Computed values

formula; symmetry; case; method; remark; result
TiTaSiGe; Cm; (010) surface, 7.1 Å film; PBEsol; -; density of states within about 0.2 eV of the Fermi energy 0.815 states/eV per atom
ordered Sr0.75Ca0.25Pb3; No. 229; -; PBEsol; doubtful: it includes the strain energy of another functional's geometry; heat of formation -0.38 eV per atom